Formula & Space group & Theory & Formation energy per atom [eV atom⁻¹] \\
\hline
CsMgF3 & Pm-3m & DFT-r2SCAN & -3.5 \\